Tl4Pt2S2TeSe in Cm; PBEsol; mean radius of the first coordination shell around the thallium site: 3.407 Å